antiparallel bilayer of PtS2 on H-MoTe2 in AbA CbA stacking, stacking listed bottom to top, anions in uppercase, layers strained to a common in-plane lattice constant | DFT (LDA) (remark: not checked against measurements) | valence band edge referenced to the upper vacuum level -5.542 eV | CBM energy referenced to the top-surface vacuum level -4.746 eV